First-principles data

DFT (PBEsol) predicts that neutral N$_\text{i}$ in LaAuGe (P6$_3$mc) (24-atom supercell, referenced to the pure elements) (remark: doubtful: it includes the strain energy of another functional's geometry) has a formation enthalpy of -1.16 eV.

DFT (PBEsol) gives neutral C$_\text{i}$ in Mo$_3$TlTe$_3$ (P6$_3$/m) (28-atom supercell, referenced to the pure elements) a formation enthalpy of 2.08 eV.

revPBE predicts that neutral Mg$_\text{i}$ in Mg$_2$SnSiN$_4$ (I-4) (32-atom supercell, referenced to the pure elements) (remark: doubtful: it includes the strain energy of another functional's geometry) has a formation enthalpy of 5.57 eV.

r2SCAN+D4 predicts that a neutral Al-on-Ga antisite (site 1 of 3) in AlGa3N2P2 (P3m1) (under +2.4% of biaxial strain in the (0001) plane, 32-atom cell, from the pure elements) has a formation enthalpy of -1.23 eV.

r2SCAN meta-GGA gives a neutral S vacancy (next to 4 Bi and 2 Sb) in a sheet of Bi3SbS3Te3 (20-atom cell, from the pure elements) (remark: doubtful: it includes the strain energy of another functional's geometry) a formation enthalpy of 1.72 eV.

DFT (PBE) gives neutral H$_\text{i}$ in R8 germanium (referenced to the elemental phases, 32 atoms per supercell, biaxial ε$_∥$ = +1% in (0001)) a formation enthalpy of 0.52 eV.

DFT-LDA gives neutral Sb$_\text{Te}$ (site 3 of 6) in Bi$_3$SbTe$_6$ (P1) (30-atom supercell, referenced to the pure elements) (remark: doubtful: it includes the strain energy of another functional's geometry) a formation enthalpy of 0.81 eV.

SevenNet-l3i5 (machine-learned potential) predicts that neutral F$_\text{i}$ in aluminum trifluoride (Pm-3m) (32-atom cell, F-rich growth conditions) has a formation enthalpy of 1.20 eV.

DFT (PBEsol) gives neutral V$_\text{O}$ (site 2 of 4) in PbTi$_4$P$_6$O$_{24}$ (R-3) (35-atom supercell, referenced to the pure elements) a formation enthalpy of 4.36 eV.

PBE+D3(BJ) gives a neutral Se-on-Ga antisite (site 4 of 4) in Ga4Te3Se (P3m1) (under +2.25% of biaxial strain in the (0001) plane, 32-atom cell, from the pure elements) a formation enthalpy of 1.53 eV.

DFT (PBE) predicts that neutral Al$_\text{P}$ in GaAlPSb (R3m) (28-atom supercell, referenced to the pure elements) (remark: doubtful: it includes the strain energy of another functional's geometry) has a formation enthalpy of 2.23 eV.

DFT (PBEsol) predicts that neutral V$_\text{Al}$ in aluminum orthophosphate (I-4) (referenced to the elemental phases, 30 atoms per supercell, biaxial ε$_∥$ = -1% in (001)) has a formation enthalpy of 13.62 eV.

DFT-LDA gives a neutral Si vacancy in GeSi2O6 (C2) (36-atom cell, from the pure elements) (remark: doubtful: it includes the strain energy of another functional's geometry) a formation enthalpy of 16.07 eV.

DFT (PBE) predicts that neutral C$_\text{i}$ in Nb$_3$S$_4$ (P6$_3$/m) (28-atom cell, Nb-rich growth conditions) has a formation enthalpy of 2.59 eV.

DFT (PBE) predicts that neutral V$_\text{C}$ (site 3 of 3) in SnSi$_4$C$_5$ (I-4m2) (50-atom supercell, referenced to the pure elements) has a formation enthalpy of 1.46 eV.

MACE-MPA-0 (machine-learned potential) predicts that neutral Sr$_\text{i}$ in distrontium copper trioxide (Immm) (30-atom supercell, referenced to the pure elements) has a formation enthalpy of 2.40 eV.

r2SCAN meta-GGA predicts that neutral O$_\text{i}$ in GeSi$_4$C (P3m1) (24-atom supercell, referenced to the pure elements) has a formation enthalpy of -3.03 eV.

r2SCAN+D4 gives neutral V$_\text{Ga}$ (site 1 of 3) in In$_2$Ga$_3$AlN$_6$ (P3m1) (36-atom supercell, referenced to the pure elements) a formation enthalpy of 7.69 eV.

DFT-LDA gives neutral V$_\text{Hf}$ in 1T-hafnium disulphide (P-3m1) ((0001) biaxial strain ε = -3%, 27-atom cell, Hf-rich limit) (remark: doubtful: it includes the strain energy of another functional's geometry) a formation enthalpy of 7.27 eV.

r2SCAN meta-GGA gives neutral V$_\text{Hf}$ in Hf$_3$InN$_4$ (Pm-3m) (32-atom supercell, referenced to the pure elements) (remark: doubtful) a formation enthalpy of 1.15 eV.

r2SCAN meta-GGA gives neutral Sb$_\text{Bi}$ in Y$_4$Bi$_3$Sb (Pm-3m) (32-atom supercell, referenced to the pure elements) a formation enthalpy of -0.54 eV.

DFT (PBEsol) predicts that neutral V$_\text{O}$ in zinc(II) oxide (Imm2) ((110) biaxial strain ε = -4.5%, 32-atom cell, O-rich limit) has a formation enthalpy of 3.34 eV.

RPBE predicts that neutral Ge$_\text{i}$ in Mg$_2$GeSiO$_6$ (R3) (40-atom supercell, referenced to the pure elements) (remark: doubtful: it includes the strain energy of another functional's geometry) has a formation enthalpy of 8.45 eV.

DFT-LDA gives neutral V$_\text{N}$ in TiTaN$_2$ (P-3m1) (36-atom supercell, referenced to the pure elements) (remark: doubtful: it includes the strain energy of another functional's geometry) a formation enthalpy of 4.76 eV.

revPBE predicts that a neutral Sb-on-Al antisite (site 2 of 3) in Ga3Al3As5Sb (P1) (24-atom cell, from the pure elements) (remark: doubtful: it includes the strain energy of another functional's geometry) has a formation enthalpy of 2.62 eV.

DFT (PBE) gives neutral V$_\text{C}$ (site 3 of 6) in HfSiC$_2$ (P3m1) (36-atom supercell, referenced to the pure elements) (remark: doubtful: it includes the strain energy of another functional's geometry) a formation enthalpy of 1.75 eV.

DFT (PBE) predicts that neutral In$_\text{i}$ in In$_2$Al$_3$Sb$_5$ (Cm) (30-atom supercell, referenced to the pure elements) (remark: doubtful) has a formation enthalpy of 1.90 eV.

DFT-LDA predicts that neutral V$_\text{N}$ (site 2 of 4) in germanium(IV) nitride (P31c) (28-atom cell, Ge-rich growth conditions) (remark: doubtful: it includes the strain energy of another functional's geometry) has a formation enthalpy of 2.66 eV.

MACE-MPA-0+D3(BJ) (machine-learned potential) gives a neutral Cd interstitial in zinc-blende CdS (F-43m) (32-atom cell, Cd-rich) a formation enthalpy of 1.98 eV.

DFT (PBEsol) gives a neutral Se-on-S antisite in CdZnSSe (Pmm2) (under +0.75% of biaxial strain in the (100) plane ({100} on the underlying tetragonal axes), 32-atom cell, from the pure elements) a formation enthalpy of 0.20 eV.

DFT (PBE) gives neutral Co$_\text{Si}$ (next to 4 Ni) in CoNi$_3$Si$_8$ (Pmmm) (24-atom supercell, referenced to the pure elements) a formation enthalpy of 0.48 eV.

SevenNet-l3i5+D3(BJ) (machine-learned potential) gives neutral V$_\text{Si}$ in zirconium orthosilicate (Imm2) (36-atom supercell, referenced to the pure elements) a formation enthalpy of 13.09 eV.